Q: What does r2SCAN give for orthorhombic BeAgSrF5 in Cmcm?
A: The electron effective mass along the c axis is 0.58 m_0, the b-axis electron effective mass is 0.72 m_0 and the effective electron mass in the a direction is 0.81 m_0.